Simulation summary

PBEsol run on tetragonal BaMnNiP2 (I-4m2), Cr_Mn defect, 1/5 substitution finished: N(E) within ~0.4 eV of EF = 0.579 states/eV per atom
v2-sregTM run on BaMg2LaCo (P4/mmm), neutral Co vacancy, 30-atom cell finished: N(E) within ~0.4 eV of EF = 0.760 states/eV per atom
HSE12s run on Fe4Pt3Co (P-1) finished: magnetic moment = 2.0 μB per atom
HISS run on tetragonal MgZrN2 (I41/amd), (101) surface plane, 12.0 Å thick film finished: VBM depth below vacuum = 5.2 eV
AM05 run on pyrite-type SnO2 (Pa-3), Mo_Sn defect, Mo doping level: 25% finished: total spin moment per cell = 0.000 μB, maximum spin magnetic moment on a single atom = 0.000 μB
HSE06 run on trigonal NaSrVF6 (P312), neutral F_i defect, 27-atom supercell, elemental reference states (remark: doubtful: it includes the strain energy of another functional's geometry) finished: ΔEf = -0.8 eV
r2SCAN run on tetragonal La2RhNi3Si4 (P-4m2), neutral La_i defect, 30 atoms per supercell finished: N(E) within ~0.4 eV of EF = 0.456 states/eV per atom
TM run on trigonal CrFe3Sb4 (P-3m1), (10-10) surface plane, 3.4 Å thick film finished: magnetic moment = 1.4 μB per atom